Calculated properties

compound & case & theory & remark & interatomic separation r(Co-P) for the 3 P atoms closest to Co [Å] & stretching force constant between cobalt and each of its 3 nearest phosphorus atoms [eV/Å²] & separation between cobalt and its 4th closest neighboring phosphorus atom [Å] & k_stretch(Co–P) for the 4th nearest P [eV/Å²] \\
\hline
cubic boron phosphide & Co_B defect, defect charge +1, spin magnetic moment 1 μ_B & DFT-HSE06 & rough, as its spin state depends on the k-points & 2.12 & 12.3 & 2.13 & 13.6 \\